First-principles data

| Compound | Symmetry | Functional | Hole effective mass parallel to the layers [m_0] | Density-of-states mass m$_{d}$* for holes [m_0] | 300 K effective density of valence-band states N$_{V}$ [cm^-3] | Separation of the two highest valence bands in the VBM spin channel [eV] | Absolute energy difference between the majority- and minority-spin VBMs [eV] |
|---|---|---|---|---|---|---|---|
| PuP$_{2}$O$_{6}$F$_{2}$ | C2/m, No. 12 | r²SCAN+rVV10 | 1.5 | 2.8 | 1.2e+20 | 0.19 | 0.90 |